First-principles data

r2SCAN, for its lowest face gives FeSn$_{2}$Zr$_{6}$ (P$\bar{6}$2m, no. 189) a surface energy γ of 1.57 J m⁻² and an electron work function of 3.89 eV.